optB88-vdW//rev-vdW-DF2 predicts that the reaction Rh(CH2CHCH2)(CO)2* → Rh(CO)2* + CH2CHCH2* on Si-terminated MnP-type RhSi(011) (axes b < a < c) precovered with 3.8 CH2CHCH2 per nm² (slab area 1.58 × 10⁻¹⁴ cm² per cell) (remark: the same calculation in rev-vdW-DF2 missed its lab check on clean surfaces' barriers; the layer has a lower arrangement that the search missed; the saddle has no imaginary mode on a rigid slab; the surface itself rearranges) has an energy barrier for the surface reaction from the adsorbed initial state of 0.31 eV and a change in transition-state energy from the clean surface, with both energies relative to the gas of 1.36 eV. ωB97X-D3(BJ) gives the insertion channel of the gas-phase SiF2 + TiI4 reaction leading to Ti(SiF2I)I3 a distance in the product between the formerly bonded Ti and I atoms of 4.07 angstrom, a BO_Mayer(Ti–I) of the broken bond in the product of 0.07 and a Mayer bond order (MBO) of the newly formed Si–I bond in the product of 1.16. DFT (r2SCAN) predicts that a magnesium–tin defect pair (Mg(In)–Sn(In)) in bixbyite In2O3 (ground-state configuration in each charge state) (remark: the supercell may bias an open shell's anisotropy; not checked against measurements) has a minimum dE_f/dε over defect orientations for biaxial tensile strain in the (001) plane, q = +1, EF at the VBM of 46 meV/%, a biaxial strain coefficient of the defect formation energy ((001) plane, tensile positive), highest value over all orientations, charge state +1, Fermi energy at the valence-band edge of 114 meV/%, a strain derivative of the defect formation energy for uniaxial stress along [110] (tensile strain positive), charge state +1, EF at the VBM, minimum over defect orientations of 5 meV/% and a max. dE_f/dε over orientations (uniaxial stress ∥ [110], tensile ε > 0, q = +1, EF = E_VBM) of 70 meV/%. optB86b-vdW gives a bilayer of ZrSSe (Se-Zr-S from the bottom) on HfSe2 midway between AbC AcB and AbC BaC stacking (sites lettered from the bottom, anions in capitals, strained to a common lattice) (remark: not checked against measurements) an electrostatic potential offset between vacuum plateaus (top minus bottom) of -0.2 mV. LAK on r²SCAN geometries predicts that an O atom (bonded to 2 In and 2 Ga at 1.85 to 2.42 Å) in amorphous mixed oxide of indium, gallium and zinc in the atomic proportions 3:2:1 (quenched structure 6, no defects) (remark: such values missed their lab check; a learned potential made the glass) has an oxygen-17 quadrupolar coupling C_Q of 3.70 MHz. RPBE ΔSCF on r²SCAN+rVV10 geometries predicts that a Si atom (bonded to N and 3 C) of intact adsorbed trimethyl(pyrrolidino)silane on bare W(110) (coverage 0.88 per nm²) (remark: its lab check passed, but had no case like this; the hole is probably overscreened in this small cell) has an EB(Si 2p3/2) (EF = 0, calibrated to one experimental line) of 101.24 eV. r²SCAN on PBEsol geometries gives randomly placed Ru atoms on Ta sites in Ta2N (P-3m1) (12.1 per 100 lattice sites, or 18% of the Ta sites) an approximate percentage of the projected density of states at EF on Ta atoms of 68 %, an approximate percentage of the projected density of states at EF on N atoms of 6 % and an approximate percentage of the projected density of states at EF on Ru atoms of 26 %. LAK on r²SCAN geometries predicts that an O atom (bonded to 2 Ga and 2 Zn; to 2 Ga and 1 Zn without the defect; 3.66 Å from the defect) at an O vacancy holding one H (charge -1; as H on metal; the missing O was bonded to 1 In and 2 Ga; nearest metals Ga at 1.7 Å, Ga at 2.1 Å, Ga at 2.5 Å, In at 3.2 Å and In at 3.4 Å) in amorphous In-Ga-Zn oxide (In:Ga:Zn = 1:2:1) (remark: such values missed their lab check; a learned potential made the glass; metals trap two of the electrons, and in HSE06 such forms are almost never as stable as charge +1; includes a lasting rearrangement of the glass) has an oxygen-17 quadrupolar coupling C_Q of 2.37 MHz. DFT (r2SCAN) predicts that polar Pca2₁ ZrO2 containing Ga on 6.25% of cation sites together with compensating O-site vacancies on 1.56% of O sites (polar-phase (111) in-plane lattice, ε∥ = 0%, this phase in its lowest-energy epitaxial orientation, single quasirandom Zr30Ga2O63 supercell) (remark: not checked against measurements) has a shortest pseudocubic lattice parameter of 5.060 angstrom, an intermediate pseudocubic lattice parameter of 5.084 angstrom and a long-axis lattice parameter of the pseudocubic cell of 5.285 angstrom. DFT (r2SCAN) predicts that a Ga atom (bonded to 4 O; 3.78 Å from the defect) at an O vacancy holding one H (charge +1; as H on metal; the missing O was bonded to 1 In and 2 Zn; nearest metals Zn at 1.7 Å, Zn at 1.7 Å, Zn at 2.8 Å, In at 3.0 Å and In at 3.3 Å) in amorphous mixed oxide of indium, gallium and zinc in the atomic proportions 1:1:4 (remark: not checked against measurements; a learned potential made the glass; includes a lasting rearrangement of the glass; without the cell's charged background, about 0.2 eV higher per unit of positive charge; with the core hole its sign may differ) has a Ga 1s BE shift (initial state only) vs. mean Ga BE of the defect-free film of -0.11 eV and an initial-state Ga 1s core-level binding energy shift relative to the same atom in the defect-free structure of -0.16 eV. rev-vdW-DF2 gives the dissociation of surface-bound SiI3OCH(CH2N(CH3)2)(CH3) into surface-bound SiI2OCH(CH2N(CH3)2)(CH3) and I on Ni/Si-terminated NiSi(010) (axes b < a < c) (remark: this method missed its lab check; the surface itself rearranges; it probably has a faster way to split) an energy barrier for the surface reaction from the adsorbed initial state of 0.19 eV. HISS gives missing O atom with H added, near the boundary of amorphous HfO2 on amorphous Al2O3 (a-Al2O3 side of interface 1, d = 1.9 Å) (remark: one site in one model; not checked against measurements) an E_bind of H (isolated-atom reference, positive = stable against loss of the atom), same charge +1 with and without the atom of 3.99 eV and a H binding energy with EF at the conduction band edge of a-HfO2 (free-atom reference, positive = bound) of 1.77 eV.